Calculated properties

According to r2SCAN on HSE06 geometries, substitutional Pt on the Si site in beta-silicon nitride (P63/m, no. 176) (charge -1, spin 1/2, about C1 symmetry, nucleus: N with 2 Si at 1.66 to 1.67 Å and 1 Pt at 1.97 Å, 1.97 Å from the atom with the most spin) has a quadrupole coupling eQVzz/h of ¹⁴N of -2.02 MHz and a net spin on the atom (in its Voronoi cell) of 0.056 electrons.